| Compound | Space group | Method | Result |
|---|---|---|---|
| Nb6CuP2 | P-62m | PET-MAD-S 1.6 (machine-learned potential) | shear modulus (VRH average) 83.89 GPa; VRH Young's modulus 219.4 GPa; second-order elastic constant C11 297.9 GPa; second-order elastic constant C12 156.6 GPa; second-order elastic constant C13 127.5 GPa; second-order elastic constant C33 293.0 GPa |
| TiAu6Pb | C2/m | PET-OMAD-S (machine-learned potential) | shear modulus (VRH average) 19.62 GPa; VRH Young's modulus 54.97 GPa; ν (Hill average) 0.401; polycrystalline P-wave velocity 2.710 km/s; polycrystalline shear wave velocity 1.103 km/s; Debye temperature (elastic) 140.6 K |
| FeCo8 | I4/mmm | PET-OMat-S (machine-learned potential) | shear modulus (VRH average) 86.71 GPa; VRH Young's modulus 223.2 GPa; second-order elastic constant C11 316.8 GPa; second-order elastic constant C12 66.19 GPa; second-order elastic constant C13 142.3 GPa; second-order elastic constant C33 236.5 GPa |
| TaNb5Mo6 | Immm | SevenNet-0 (machine-learned potential) | shear modulus (VRH average) 36.54 GPa; VRH Young's modulus 104.0 GPa; ν (Hill average) 0.423; polycrystalline P-wave velocity 5.261 km/s; polycrystalline shear wave velocity 1.917 km/s; Debye temperature (elastic) 252.1 K |
| TiTaCu5Pt | Pmm2 | EAM (force field) | shear modulus (VRH average) 34.52 GPa; VRH Young's modulus 94.64 GPa; ν (Hill average) 0.371; polycrystalline P-wave velocity 3.833 km/s; polycrystalline shear wave velocity 1.737 km/s; Debye temperature (elastic) 245.2 K |
| Cs2MgSnTe4 | I-42m | PET-MAD-S 1.6 (machine-learned potential) | shear modulus (VRH average) 9.81 GPa; VRH Young's modulus 24.72 GPa; second-order elastic constant C11 28.88 GPa; second-order elastic constant C12 10.45 GPa; second-order elastic constant C13 7.66 GPa; second-order elastic constant C33 47.69 GPa |
| Ag2ZnBr2I2 | P1 | PBEsol | shear modulus (VRH average) 6.70 GPa; VRH Young's modulus 17.72 GPa; ν (Hill average) 0.323; polycrystalline P-wave velocity 2.204 km/s; polycrystalline shear wave velocity 1.126 km/s |
| CaCd2AsSb | P3m1 | PET-OMat-S (machine-learned potential) | shear modulus (VRH average) 22.09 GPa; VRH Young's modulus 56.64 GPa; second-order elastic constant C11 83.46 GPa; second-order elastic constant C12 33.87 GPa; second-order elastic constant C13 23.67 GPa; second-order elastic constant C33 65.43 GPa |
| Sc2MnIr2NiAl2 | P-4m2 | PET-OMat-S (machine-learned potential) | shear modulus (VRH average) 41.33 GPa; VRH Young's modulus 112.5 GPa; second-order elastic constant C11 210.2 GPa; second-order elastic constant C12 75.50 GPa; second-order elastic constant C13 128.8 GPa; second-order elastic constant C33 137.6 GPa |
| Cr2Cu5Ni | I4/mmm | PET-OMat-S (machine-learned potential) | shear modulus (VRH average) 42.73 GPa; VRH Young's modulus 115.1 GPa; second-order elastic constant C11 201.6 GPa; second-order elastic constant C12 58.52 GPa; second-order elastic constant C13 113.0 GPa; second-order elastic constant C33 156.1 GPa |
| CoFeBi2O8 | Cmmm | SevenNet-l3i5 (machine-learned potential) | shear modulus (VRH average) 41.76 GPa; VRH Young's modulus 113.3 GPa; ν (Hill average) 0.357; polycrystalline P-wave velocity 5.067 km/s; polycrystalline shear wave velocity 2.390 km/s; Debye temperature (elastic) 345.0 K |
| Fe7Ni2 | P-31m | MACE-MPA-0 (machine-learned potential) | shear modulus (VRH average) 30.01 GPa; VRH Young's modulus 83.65 GPa; second-order elastic constant C11 225.9 GPa; second-order elastic constant C12 95.05 GPa; second-order elastic constant C13 69.06 GPa; second-order elastic constant C33 262.4 GPa |
| MnCo2Ni9 | P4/mmm | MEAM (force field) | shear modulus (VRH average) 85.90 GPa; VRH Young's modulus 223.8 GPa; second-order elastic constant C11 261.7 GPa; second-order elastic constant C12 152.5 GPa; second-order elastic constant C13 153.1 GPa; second-order elastic constant C33 261.2 GPa |
| In3Al2P5 | R3m | PET-OMat-S (machine-learned potential) | shear modulus (VRH average) 35.98 GPa; VRH Young's modulus 91.52 GPa; second-order elastic constant C11 120.1 GPa; second-order elastic constant C12 42.90 GPa; second-order elastic constant C13 35.35 GPa; second-order elastic constant C33 134.7 GPa |
| RhSeBr | P3m1 | LDA | shear modulus (VRH average) 19.56 GPa; VRH Young's modulus 50.28 GPa; second-order elastic constant C11 115.0 GPa; second-order elastic constant C12 37.28 GPa; second-order elastic constant C13 25.31 GPa |
| Ca2Pd3AgIn4 | P-4m2 | MACE-MPA-0 (machine-learned potential) | shear modulus (VRH average) 6.55 GPa; VRH Young's modulus 18.89 GPa; second-order elastic constant C11 54.03 GPa; second-order elastic constant C12 52.06 GPa; second-order elastic constant C13 60.33 GPa; second-order elastic constant C33 84.87 GPa |